[r2SCAN+rVV10] CrCdO6I(11-20) surface (P312, No. 149), 5.1 Å thick layer (remark: not the ground state): magnetic moment per atom = 0.11 μB/atom
[hybrid DFT (HSE06)] Rb2MnCu2Te4, thin film exposing the (110) face, with a thickness of about 8 Å, orientation given in the ordered crystal's own axes: magnetic moment per atom = 0.33 μB/atom
[vdW-DF2] TaRu2Fe (Fm-3m), (110) surface, 4.3 Å film: magnetic moment per atom = 0.94 μB/atom
[HSE12s] Hf3Ru2Pd, thin film exposing the (101) face, roughly 12 Å in thickness, a {310} face of the cubic parent, outermost ruthenium substituted with iron: magnetic moment per atom = 0.10 μB/atom
[optPBE-vdW] Y2FeCo3 (P63/mmc, No. 194): magnetic moment per atom = 0.68 μB/atom
[hybrid DFT (HSE06)] YbFeGe (C2/m, No. 12): magnetic moment per atom = 0.84 μB/atom
[DFT (r2SCAN)] InMnI3(001) surface (C2/m, No. 12), 10.6 Å thick layer (remark: not the ground state): magnetic moment per atom = 1.00 μB/atom
[PBEsol+SOC] SmRu2Si2 (I4/mmm, No. 139): magnetic moment per atom = 1.13 μB/atom
[DFT (r2SCAN)] Fe3Pt2Pd (P2/m), (001) surface, 6.5 Å film: magnetic moment per atom = 1.76 μB/atom
[rVV10] Fe2NiTe2 (Ibam, No. 72), nanosheet, 1 layer thick: magnetic moment per atom = 1.02 μB/atom
[mBEEF] Eu2Ir3Pt (R-3m, No. 166): magnetic moment per atom = 2.17 μB/atom
[DFT-PBEsol] FeCoNi4(110) surface (Pmm2, No. 25), 4.0 Å thick layer: magnetic moment per atom = 1.23 μB/atom
[DFT (r2SCAN)] Cr3Co (Cmcm), (001) surface, 4.0 Å film (remark: doubtful): magnetic moment per atom = 0.54 μB/atom
[r2SCAN+rVV10] Ir8Co(100) surface (I4/mmm, No. 139), 8.0 Å thick layer: magnetic moment per atom = 0.24 μB/atom
[hybrid DFT (HSE06)] RhCo2Ni2Al5(110) surface (P4/mmm, No. 123), 8.1 Å thick layer: magnetic moment per atom = 0.25 μB/atom
[r2SCAN+rVV10] Co3Si(100) surface (Pmmn, No. 59), 5.9 Å thick layer: magnetic moment per atom = 1.15 μB/atom
[DFT-PBEsol] FeNi4, thin film exposing the (100) face, roughly 7 Å in thickness, a {211} face of the cubic parent, outermost nickel substituted with cobalt: magnetic moment per atom = 1.30 μB/atom
[DFT (r2SCAN)] Pt3Ni4(010) surface (Immm, No. 71), 7.1 Å thick layer: magnetic moment per atom = 0.68 μB/atom
[r2SCAN+rVV10] MnNiCu2 (I-4m2), (100) surface, 5.4 Å film: magnetic moment per atom = 1.21 μB/atom
[HISS] Co3Ni2Ag(11-20) surface (P-6m2, No. 187), 3.8 Å thick layer (remark: doubtful: the cells may be in different spin or electronic states, so their differences needn't come from the stated change): magnetic moment per atom = 1.29 μB/atom
[DFT-PBEsol] MnRu2As (Fm-3m): magnetic moment per atom = 0.99 μB/atom
[HISS] TbSeO3Cl (Pnma, No. 62): magnetic moment per atom = 1.00 μB/atom
[rVV10] MnRuSe2 (P-4m2, No. 115), nanosheet, number of layers: 3: magnetic moment per atom = 0.52 μB/atom
[r2SCAN+rVV10] ScCoRhSn (Pmmm): magnetic moment per atom = 0.23 μB/atom